hybrid DFT (HSE06) gives Ca on Ga's site next to Li on Ga's site in wurtzite GaN (P63mc) (charge -2, spin 1/2, about Cs symmetry, nucleus: Ca with 5 N at 2.19 to 2.93 Å, part of the defect, 2.19 Å from the atom with the most spin) (remark: the isotropic part lacks core polarization) an isotropic ⁴³Ca hyperfine coupling a of -25.4 MHz and an anisotropic ⁴³Ca hyperfine constant b (A∥ = a + 2b) of -6.80 MHz. hybrid DFT (HSE06) gives the Hf_Al–Ca_Al center in sapphire (aluminum oxide) (charge -1, spin 1/2, about C3 symmetry, nucleus: Ca with 6 O at 2.09 to 2.29 Å, part of the defect, 2.83 Å from the atom with the most spin) (remark: the isotropic part lacks core polarization) an isotropic ⁴³Ca hyperfine coupling a of -4.08 MHz and an anisotropic ⁴³Ca hyperfine constant b (A∥ = a + 2b) of -0.70 MHz.